Computed values

the gas-phase ligand exchange HfH(CH3O)3 + BH3 → HfH2(CH3O)2 + BH2OCH3; ωB97X-D3(BJ); length of the new hafnium–hydrogen bond in the first reaction product: 1.87 Å; MBO(Hf–H) for the new bond in the first product: 0.95; Hirshfeld partial charge on the Hf atom of the first product: 0.74 e; d(B–O) of the new bond in the second product: 1.34 Å; Mayer bond index for the B-O bond formed in the second product: 1.38; Hirshfeld charge of the boron atom in the second product: 0.19 e